{"formula": "clean (110)-oriented RuAl surface", "case": "surface Al atom (bonded to 6 Ru and 3 Al, and to Ru of the adsorbate; 0.1 Å above the adsorbate-free surface's top heavy atom) beside intact adsorbed Ru(EtCp)2, adsorbate coverage of 1.00 per nm²", "xc": "r²SCAN+rVV10", "remark": "partly dissociated, with a bond stretched by over 18%; at best metastable, as a reacted form is lower", "minimum Al–Ru bond length [Å]": 2.57, "maximum bond distance r_max(Al–Ru) [Å]": 2.65, "min. Al-Al bond distance [Å]": 2.96, "longest Al–Al bond length [Å]": 2.99, "distance from surface Al to the bonded Ru atom of the adsorbate [Å]": 2.71}